DFT results

Sn4S5SeTe2 (#6), O(S) defect (site 3 of 5), 1 in 10 | r2SCAN+D3(BJ)+SOC | N(E) within ~0.4 eV of E_F: 0.198 states/eV per atom